Compound, Case, Functional, Remark, Mean polar off-centring of titanium along the a axis [Å], Average b-axis polar displacement of titanium atoms [Å], Average polar displacement of Ti along c [Å]
anatase TiO2 with 1 B for Ti and 1 F for O in 16 formula units, "lowest arrangement found, stress-free, space group P1, the ideal anatase cell's axes a ≤ b", r²SCAN+rVV10, not checked against measurements; includes local shifts around the defects, 0.006, 0.005, 0.017
Ba4Ti3O10 member of the Ruddlesden-Popper homologous series, "(001) film at +2% biaxial strain, space group Fmm2, the ideal Ruddlesden-Popper cell's axes a ≤ b", PBEsol, not checked against measurements, 0.148, 0.148, 0.000